{"formula": "monoclinic Ca₈SCl₁₅", "sg": "Cm", "case": "intermediate pair", "xc": "PBE+D3(BJ)", "shortest distance between the two S atoms [Å]": 2.143}